First-principles data

* RuZn₂Si, (101̄0) thin film, ~10 Å thick, indexed on the ordered crystal's axes: hybrid DFT (HSE06) work function 4.30 eV
* Sr₆Si₂SO (space group C2/m): B1WC calculated energy band gap 1.27 eV
* GeSi₁₁C₂ (space group R3m), P_C center (site 1 of 2), 1 in every 6 substituted: hybrid DFT (HSE06) energy of substitution -2.11 eV
* Hf₇TiC₈ (space group P4/mmm), P_C center (site 1 of 4), 1 in every 16 substituted: hybrid DFT (HSE06) energy of substitution 0.54 eV